According to r²SCAN, Si at the Σ13 (510) symmetric tilt grain boundary about [001] in fcc Cu (Cu substitutional site, 2.8 Å off the boundary plane, 1 solute/0.98 nm²) (remark: this method missed its lab check) has an impurity segregation energy with respect to the substitutional position in bulk Cu (negative = attractive) of -0.08 eV.